Relaxed structures from a DFT study of a vacancy of Ga next to interstitial H in Ga2O3 (C2/m)

They can include metastable forms and reference structures, such as a clean host or a free molecule. Learned potentials proposed many of the starting structures, and made any amorphous part.

A periodic cell (Ga67HO102, charge -2), relaxed in HSE06:
170
Lattice="-3.3507 -4.5598 -11.2842 -1.3888 -12.1593 5.641 -10.8679 6.0797 -5.6454" pbc="T T T"
Ga -14.199 1.52 -16.864
Ga -13.544 -1.371 -15.29
O -13.091 -4.558 -13.487
O -13.082 -1.511 -13.512
O -12.944 1.512 -13.408
Ga -10.144 -3.052 -12.94
Ga -10.213 0.004 -12.942
O -9.141 -4.562 -12.655
O -9.192 -1.509 -12.663
Ga -13.369 0.054 -12.409
Ga -13.424 -6.091 -12.326
Ga -13.406 -3.021 -12.346
O -11.51 -6.068 -11.665
O -11.511 -3.053 -11.663
O -11.497 -0.037 -11.598
O -5.381 -4.561 -11.498
O -13.561 -7.594 -10.929
O -7.465 -6.102 -10.924
O -13.575 -4.575 -10.925
O -7.466 -3.017 -10.925
O -13.566 -1.545 -10.925
Ga -11.695 -7.598 -10.259
Ga -11.687 -4.553 -10.259
Ga -11.817 -10.64 -10.219
Ga -5.618 -6.059 -10.174
Ga -5.62 -3.068 -10.179
Ga -11.689 -1.502 -10.241
Ga -11.708 1.536 -10.197
O -3.726 -6.012 -10
O -9.784 -7.6 -9.92
O -9.777 -4.555 -9.912
O -9.773 -1.516 -9.897
O -9.78 1.524 -9.908
Ga -8.822 -9.136 -9.633
Ga -8.798 -6.081 -9.633
Ga -8.789 -3.037 -9.623
Ga -8.788 0.006 -9.62
O -12.017 -12.177 -9.085
O -12.024 -9.102 -9.09
O -5.93 -7.61 -9.055
O -12.007 -6.068 -9.094
O -12.015 -3.033 -9.086
O -5.934 -1.514 -9.063
O -6.044 -4.561 -8.99
O -12.021 0.005 -9.05
O -11.987 3.082 -9.041
O -8.353 -12.149 -7.866
O -8.352 -9.131 -7.857
O -8.355 -6.086 -7.856
O -8.353 -3.022 -7.841
O -8.351 0.022 -7.838
Ga -5.425 -10.692 -7.3
Ga -11.598 -9.126 -7.312
Ga -5.426 -7.62 -7.296
Ga -11.551 -6.071 -7.325
Ga -5.399 -4.57 -7.294
Ga -11.554 -3.015 -7.315
Ga -5.434 -1.526 -7.301
Ga -11.56 0.059 -7.283
Ga -11.546 3.194 -7.256
O -4.463 -12.228 -7.021
O -10.601 -10.64 -7.018
O -4.456 -9.15 -7.006
O -10.588 -7.605 -7.024
O -4.446 -6.101 -6.996
O -10.573 -4.544 -7.018
O -4.447 -3.035 -7
O -10.586 -1.487 -7.004
O -10.594 1.595 -7.006
O -10.528 4.68 -6.96
Ga -2.505 -3.107 -6.77
Ga -8.666 -13.674 -6.699
Ga -8.684 -10.646 -6.693
Ga -8.672 -7.608 -6.703
Ga -8.648 -4.557 -6.702
Ga -8.675 -1.5 -6.682
Ga -8.692 1.551 -6.671
O -6.804 -13.659 -6.028
O -6.779 -10.649 -6.013
O -12.879 -9.089 -5.965
O -6.782 -7.615 -6.012
O -12.899 -6.066 -6.04
O -6.77 -4.559 -5.998
O -6.782 -1.512 -6.005
O -6.781 1.51 -6.012
O -8.84 -12.147 -5.282
O -8.832 -9.125 -5.287
O -8.818 -6.079 -5.309
O -8.824 -3.029 -5.28
O -2.687 -1.496 -5.287
O -8.838 0.011 -5.271
O -8.822 3.034 -5.274
O -2.69 -4.549 -5.194
Ga -6.924 -12.19 -4.618
Ga -6.933 -9.138 -4.608
Ga -13.059 -7.62 -4.626
Ga -6.938 -6.086 -4.601
Ga -6.934 -3.039 -4.596
Ga -6.937 0.002 -4.597
Ga -6.955 3.036 -4.601
O -5.116 -15.265 -4.365
O -5.022 -12.234 -4.265
O -5.022 -9.156 -4.269
O -11.146 -7.584 -4.276
O -5.031 -6.102 -4.264
O -11.146 -4.539 -4.29
O -5.027 -3.039 -4.261
O -11.156 -1.484 -4.279
O -5.018 -0.005 -4.278
O -11.156 1.591 -4.259
Ga -4.059 -13.832 -4.012
Ga -4.052 -10.702 -3.987
Ga -10.18 -9.117 -3.995
Ga -4.036 -7.626 -3.989
Ga -10.161 -6.063 -4.015
Ga -4.052 -4.573 -3.963
Ga -10.173 -3.006 -3.995
Ga -4.02 -1.525 -3.991
Ga -10.187 0.062 -3.977
O -7.268 -10.66 -3.451
O -7.262 -7.618 -3.451
O -7.257 -4.56 -3.442
O -7.268 -1.516 -3.436
O -7.26 1.508 -3.431
O -9.566 -6.071 -2.305
O -3.597 -13.704 -2.234
O -3.595 -10.656 -2.21
O -9.695 -9.121 -2.229
O -3.598 -7.612 -2.202
O -3.611 -4.575 -2.187
O -9.698 -3.026 -2.231
O -3.575 -1.528 -2.212
O -3.579 1.526 -2.213
Ga -6.833 -10.648 -1.671
Ga -6.828 -7.605 -1.669
Ga -6.819 -4.564 -1.661
Ga -6.797 -1.509 -1.66
O -5.84 -12.163 -1.374
O -5.842 -9.13 -1.38
O -5.838 -6.09 -1.375
O -5.831 -3.042 -1.376
O -11.921 -4.675 -1.331
Ga -3.921 -12.194 -1.07
Ga -3.933 -9.133 -1.053
Ga -10.008 -7.567 -1.124
Ga -10.01 -4.579 -1.124
Ga -3.815 -0.003 -1.058
Ga -3.928 -6.088 -1.031
Ga -3.919 -3.043 -1.043
O -2.035 -9.109 -0.373
O -8.159 -7.622 -0.375
O -8.158 -4.539 -0.376
O -2.065 -3.057 -0.366
O -2.041 -6.076 -0.35
O -10.239 -6.076 0.197
O -4.082 -10.632 0.357
O -4.097 -7.606 0.377
O -4.105 -4.579 0.379
Ga -2.185 -10.614 1.007
Ga -2.195 -4.54 1.045
Ga -2.207 -7.597 1.073
O -6.423 -9.132 1.359
O -6.478 -6.08 1.356
Ga -5.479 -7.587 1.647
Ga -5.423 -10.642 1.655
O -2.529 -12.147 2.138
O -2.501 -9.14 2.216
O -2.528 -6.076 2.21
H -2.046 -12.142 2.977
Ga -2.065 -9.265 4.012
